DFT results

HSE06 run on carbon (Fd-3m, no. 227), point defect Ni_C, charge -1, spin 3/2, about Td symmetry, nucleus: C with 4 C at 1.54 to 1.55 Å, 2.95 Å from the atom with the most spin, mean of 12 alike finished: isotropic ¹³C hyperfine coupling a = 2.25 MHz, axial ¹³C hyperfine coupling b (A∥ = a + 2b) = 0.46 MHz, net spin on the atom (in its Voronoi cell) = 0.010 electrons, net s spin on the atom (in its PAW sphere) = 0.001 electrons, net p spin on the atom (in its PAW sphere) = 0.006 electrons
HSE06 run on 4H-carborundum (P6_3mc, no. 186), Cl_C-Ti_Si pair, 4H polytype, charge +2, spin 1/2, on the quasi-cubic site of C and the quasi-cubic site of Si, about Cs symmetry, nucleus: C with 3 Si at 1.83 to 1.88 Å and 1 Ti at 1.96 Å, 1.96 Å from the atom with the most spin finished: isotropic ¹³C hyperfine coupling a = -9.13 MHz, axial ¹³C hyperfine coupling b (A∥ = a + 2b) = 0.79 MHz, net spin on the atom (in its Voronoi cell) = -0.012 electrons, net s spin on the atom (in its PAW sphere) = -0.002 electrons, net p spin on the atom (in its PAW sphere) = -0.015 electrons